Calculated properties

crystal; space group; case; method; remark; result
V_O defect in the interface region of a-HfO₂ on a-SiO₂, interface model 2; -; 5.3 Å into the amorphous SiO2 from interface 1, total charge 0, reaction: Si-Si + H2O → Si-OH + H-Si; r²SCAN + harmonic transition-state theory; "one path at one site in one model; only H's modes are counted; no tunnelling; not checked against measurements"; "ratio of forward rate constants for H and D, k_f(H)/k_f(D), at 125 °C 3.3; ratio of forward rate constants for H and D, k_f(H)/k_f(D), at 400 °C 2.3; k_H/k_D for the reverse reaction at 125 °C 1.7; k_H/k_D for the reverse reaction at 400 °C 1.5"
4H-CSi; -; substitutional Be impurity at the Si site paired with a substitutional P impurity at the C site, 4H polytype, charge +1, on the Si site with 4 C at 1.89 to 1.90 Å and the C site with 4 Si at 1.89 Å, atom: P with 1 Be at 2.13 Å and 3 Si at 2.17 to 2.19 Å, part of the defect; DFT (r2SCAN); the ground state's spin is unsure; ground-state q_Bader(P) -1.64 e
diamond-cubic Ge; Fd-3m; interstitial Cr, charge +1, 5 unpaired electrons; r²SCAN + T-matrix; "not checked against measurements; leaves out scattering by the defect's spin or reorientation"; frequency of the lowest phonon-scattering resonance, sharp or broad, determined from scattering phase shifts 1.8 THz
Al₃Ru₂; I4/mmm; vacancy-mediated Re diffusion, on Ru's site, paired with a vacancy of Ru; DFT (r2SCAN); not checked against measurements; impurity–vacancy binding energy (positive if attractive) 0.28 eV
clean Re(0001); -; ordered monolayer of the thiol C12H26S (R-SH → RS* + ½ H2, R = dodecyl), 5.08 molecules per nm², 1 per cell; optB88-vdW on rev-vdW-DF2 geometries; not checked against measurements; monolayer formation energy per molecule from the uncoated substrate and the vapor (negative values favorable) -3.13 eV
Ni2Al3; P-3m1; Cl migration by the interstitial mechanism, in the fastest direction, within the (001) plane, under 1 bar each of HCl and H2, as if the solution stayed dilute and no compound formed; r²SCAN+rVV10 + harmonic transition-state theory on rescaled r²SCAN geometries and vibrations; "not checked against measurements; the lowest interstitial has a host atom off its site, which may take a high barrier to reach; in the undisturbed crystal it would dissolve less, bind to vacancies much more strongly and perhaps move faster; one hop wasn't confirmed by a DFT saddle, so a barrier may be higher; reaching this path from the most stable site may cost more"; "log₁₀ of the permeability Φ (atoms m⁻¹ s⁻¹) at 100 °C -35.0; log₁₀ of the permeability Φ (atoms m⁻¹ s⁻¹) at 400 °C -11.6; log₁₀ of the permeability Φ (atoms m⁻¹ s⁻¹) at 800 °C -0.7"
rutile SnO2; P42/mnm; Al on Sn's site next to Zn on Sn's site, charge -2, spin 1/2, about Cs symmetry, nucleus: Sn with 6 O at 1.99 to 2.15 Å, 2.15 Å from the atom with the most spin; r²SCAN on HSE06 geometries; -; Voronoi atomic spin population ρ -0.007 electrons
Ir(111) slab with a p(2×2) array of O adatoms in threefold fcc positions (¼ monolayer); -; "surface Ir atom (bonded to 9 Ir, and to Cl of the adsorbate; 1.2 Å below the adsorbate-free surface's top heavy atom; one of 2 alike) beside intact adsorbed SnCl4, coverage 0.98 per nm²"; PBEsol ΔSCF on r²SCAN+rVV10 geometries; "its lab check passed, but had no case like this; at best metastable, as a reacted form is lower"; "Ir 4f7/2 BE (vs. E_F, one-point calibration to experiment) 60.50 eV; Ir 4f7/2 chemical shift referenced to the substrate's own Ir 4f7/2 line -0.31 eV"